1. Zn substituting for Ni at the (011) twin boundary in MnP-type NiSi, one solute atom per 0.66 nm²: DFT-PBEsol (remark: not checked against measurements) impurity segregation energy at the most favourable site with respect to a substitutional lattice site in bulk NiSi (negative = exothermic) -0.55 eV